A Co atom (bonded to 5 C and Co; one of 2 alike) of intact adsorbed dicobalt hexacarbonyl tert-butylacetylene on clean m-ZrO$_{2}$($\bar{1}$11) (coverage 0.75 per nm²) was studied in r²SCAN ΔSCF on r²SCAN+rVV10 geometries (remark: not checked against measurements; at best metastable, as a reacted form is lower; less sure for a transition metal in a compound), where its core-level Co 2p3/2 binding-energy shift (relative to Co bonded to 5 C and Co in gaseous CCTBA) equals -1.38 eV, its initial-state part of the Co 2p3/2 shift (relative to Co bonded to 5 C and Co in gaseous CCTBA) equals -0.49 eV and its final-state (screening) part of the Co 2p3/2 shift (relative to Co bonded to 5 C and Co in gaseous CCTBA) equals -0.89 eV.
Within r²SCAN ΔSCF on r²SCAN+rVV10 geometries, a surface Co atom (bonded to 9 Co, and to Cl of the adsorbate; 0.1 Å above the adsorbate-free surface's top heavy atom; one of 6 alike) beside reacted AlMeCl2 (split into CH3Al (on Co) and 2 × Cl (on Co)) on adsorbate-free Co(0001) (coverage 1.19 per nm²) (remark: its lab check passed, but had no case like this; other products may be lower; about the mean of a spin-split line) is found to have a core-level Co 2p3/2 binding-energy shift (relative to the substrate's own line) of -0.12 eV, an initial-state part of the Co 2p3/2 shift (relative to the substrate's own line) of -0.14 eV and a final-state (screening) part of the Co 2p3/2 shift (relative to the substrate's own line) of 0.02 eV.
A surface Co atom (bonded to 7 Si, and to Sn of the adsorbate; 0.5 Å below the adsorbate-free surface's top heavy atom) beside reacted SnCl4 (split into Cl2Sn (on Co and Si) and 2 × Cl (on Co and Si)) on adsorbate-free (111) surface of CoSi$_{2}$ with Si/Co/Si as its top three atomic layers (coverage 0.91 per nm²) was studied in r²SCAN ΔSCF on r²SCAN+rVV10 geometries (remark: its lab check passed, but had no case like this; other products may be lower), where its core-level Co 2p3/2 binding-energy shift (relative to the substrate's own line) equals 0.26 eV, its initial-state part of the Co 2p3/2 shift (relative to the substrate's own line) equals 0.29 eV and its final-state (screening) part of the Co 2p3/2 shift (relative to the substrate's own line) equals -0.03 eV.